Calculated properties

crystal & space group & functional & energy of formation [eV/atom] \\
\hline
monoclinic thallium cadmium telluride (Tl2CdTe2) & P21/m & GGA-PBEsol & -0.2 \\
W2MoCo & R-3m & GGA-PBEsol & 0.4 \\